Computed values

r²SCAN+rVV10 predicts that the reaction Si2Cl6(g) → Si2Cl5* + Cl* (dissociative adsorption; the two halves go to facing atoms of two dimer rows) at whichever two nearby dimer atoms give the lowest path (bare Ge and bare Ge) on clean Ge(001)-2×1 (2.56 nm² cell) (remark: not checked against measurements) has an adsorption energy before reaction (negative if bound) of -0.69 eV, a reaction energy (from the separated reactants to the product) of -1.51 eV and a reaction energy (from the separated reactants to the product, at the best site found) of -1.96 eV.